DFT results

orthorhombic CrOF in Cmcm, no. 63 / r2SCAN+U+rVV10 / volume: 13 Å³ per atom
tetragonal Pt3MgSr2Sb4 in P-4m2, no. 115 / DFT-r2SCAN / volume: 24 Å³ per atom
monoclinic Ca5Ge2N6 in C2/m, no. 12 / DFT-r2SCAN / volume: 15 Å³ per atom
trigonal PuYKCl6 in P-31c, no. 163 / r2SCAN+rVV10 / volume: 31 Å³ per atom